| Compound | Symmetry | Case | Theory | Remark | Result |
|---|---|---|---|---|---|
| cubic scandium trialuminide (Al$_{3}$Sc) | Pm-3m | O at an interstitial site paired with a vacant Al site ($\mathrm{O_{i}}$–$\mathrm{Va_{Al}}$), in a hole beside the vacant site | PBEsol | not checked against measurements | relative formation energy of O (most stable site = 0) under extreme Al-rich conditions, at which a native defect forms at no energy cost 1.44 eV; relative formation energy of O (most stable site = 0) under extreme Sc-rich conditions, at which a native defect forms at no energy cost 0.40 eV; formation energy relative to the most stable O site, at the midpoint of the chemical potential range 0.83 eV |
| rhombohedral calcium disilicide (CaSi$_{2}$) | R-3m | O at an interstitial site paired with a vacant Ca site ($\mathrm{O_{i}}$–$\mathrm{Va_{Ca}}$), in a hole beside the vacant site | r²SCAN | not checked against measurements; probably only metastable against splitting into two defects | relative formation energy of O (most stable site = 0) under extreme Ca-rich conditions, at which a native defect forms at no energy cost 3.18 eV; relative formation energy of O (most stable site = 0) under extreme Si-rich conditions, at which a native defect forms at no energy cost 0.37 eV; formation energy relative to the most stable O site, at the midpoint of the chemical potential range 1.78 eV |
| Zr3Al | Pm-3m | interstitial O next to a vacancy of Al | PBEsol | not checked against measurements | relative formation energy of O (most stable site = 0) under extreme Zr-rich conditions, at which a native defect forms at no energy cost 1.42 eV; relative formation energy of O (most stable site = 0) under extreme Al-rich conditions, at which a native defect forms at no energy cost 2.73 eV; formation energy relative to the most stable O site, at the midpoint of the chemical potential range 2.07 eV |
| orthorhombic palladium monosilicide (PdSi) | Pnma | O at an interstitial site ($\mathrm{O_{i}}$) | RPBE | not checked against measurements | relative formation energy of O (most stable site = 0) under extreme Pd-rich conditions, at which a native defect forms at no energy cost 0.67 eV; formation energy relative to the most stable O site, at the midpoint of the chemical potential range 1.01 eV |
| ZrSi2 | Cmcm | interstitial O | PBEsol | not checked against measurements | relative formation energy of O (most stable site = 0) under extreme Si-rich conditions, at which a native defect forms at no energy cost 0.71 eV |
| Al3Ta | I4/mmm | interstitial O next to a vacancy of Al, vacancy on the 2b Al site, D022 structure | RPBE | not checked against measurements; probably only metastable against splitting into two defects | relative formation energy of O (most stable site = 0) under extreme Al-rich conditions, at which a native defect forms at no energy cost 3.05 eV; relative formation energy of O (most stable site = 0) under extreme Ta-rich conditions, at which a native defect forms at no energy cost 0.49 eV; formation energy relative to the most stable O site, at the midpoint of the chemical potential range 1.70 eV |